Nb2PtPd in #123 by r2SCAN => computed band-gap energy 0.00 eV
In2Al2PSb3 in #160 by r²SCAN+D3(BJ) => ΔHf -0.22 eV atom⁻¹
Ti3TaO in #221 by vdW-DF-cx => Hill-averaged Poisson ratio 0.326, longitudinal wave velocity of the polycrystalline aggregate 5.916 km/s, transverse elastic wave velocity in the polycrystal 3.006 km/s, elastic-constant Debye temperature TD 414.3 K
Ti2ZrC in #194 by HSE06 => frequency of the lowest Γ-point optical mode (negative values denote imaginary frequencies) 41.96 cm⁻¹
CsP3 in #140 by r2SCAN => volume per atom 38.1 Å³ per atom
Li2InGaS4 in I-4 by HSE06 => frequency of the lowest Γ-point optical mode (negative values denote imaginary frequencies) 104.6 cm⁻¹
Sr2RuInO6 in #225 by SCAN+rVV10 (remark: not the ground state) => ΔHf -2.29 eV atom⁻¹
CsTiO6Cl in P312, +2.4% biaxial strain in the (0001) plane, other dimensions held by r2SCAN => low-frequency dielectric constant 14.0